## rhombohedral RbPrO₂ (space group R-3m)
HSE06 hybrid DFT results
remark: 4f levels left out
calculated energy gap: 4.79 eV

## ullmannite-type BiIrSe
r2SCAN meta-GGA results
volumetric mass density: 12.49 g/cm³
E_hull (compound itself excluded from the hull): -73 meV/atom
crystal binding energy relative to isolated atoms: 4.29 eV/atom
measured: density = 12.82 g/cm³ (pyrite type, 298 K, ordered, X-ray density)

## trigonal MgIn₄Te₄ (space group P-3m1)
r²SCAN+rVV10 results
mean atomic volume: 29.1 Å3/atom

## GaP
r2SCAN meta-GGA results
calculated energy gap: 1.84 eV
measured: band gap = 2.26 eV (zinc blende, indirect)

## cubic Ni₁₂Si₃Sb (space group Im-3m)
DFT (PBEsol) results
magnetic moment: 0.00 μ_B/atom

## triclinic SrPd(SO₃)₂ (space group P-1)
r²SCAN+rVV10 results
mean atomic volume: 16.1 Å3/atom

## tetragonal Ru₅ZnAl₇ (space group P4/nmm)
r²SCAN, from the Fermi surface results
mean plasma energy ħω_p: 4.12 eV

## Rb3Ba5TiNb3O15(O2) (space group P1)
r2SCAN meta-GGA results
modulus of rigidity (G): 24 GPa
E-modulus: 62 GPa

## CrMo7S14 (space group R3)
r²SCAN+rVV10 results
magnetic moment: 0.00 μ_B/atom

## hexagonal YScGe₃ (space group P6₃/mmc)
r2SCAN meta-GGA results
modulus of rigidity (G): 31 GPa
E-modulus: 82 GPa

## orthorhombic CuInSe₂ (space group Pbam)
r²SCAN+rVV10 results
average surface energy of the equilibrium crystal shape: 0.43 J m-2
dominant facet family's share of the equilibrium crystal shape (ECS) area: 48 %
flatness of the Wulff construction: 2.14
degree of elongation of the equilibrium particle shape: 1.18
particle sphericity from the Wulff construction: 0.81
E_form (5 nm NP): -0.424 eV/atom

## orthorhombic NaRhSi (space group Pnma)
r2SCAN meta-GGA results
modulus of rigidity (G): 42 GPa
E-modulus: 112 GPa

## monoclinic Ga₂O₃
r2SCAN meta-GGA results
magnetic moment: 0.00 μ_B/atom

## LaCo2Ge2 (space group I4/mmm)
r2SCAN meta-GGA results
largest atomic magnetic moment: 1.15 μB
μ0M: 0.00 T
spin polarization ratio at the Fermi energy (absolute value): 0.00 %
energy of the lowest non-ferromagnetic order relative to the ferromagnetic state: -25 meV per magnetic atom

## wurtzite MgTe
r²SCAN+rVV10 results
volumetric mass density: 3.77 g/cm³
crystal binding energy relative to isolated atoms: 3.19 eV/atom
measured: density = 3.85 g/cm³ (wurtzite); MgTe (phase not stated): cohesive energy = 571 kJ/mol (heats of formation)

## rhombohedral Al₁₂Ge (space group R-3)
r2SCAN meta-GGA results
K0: 89 GPa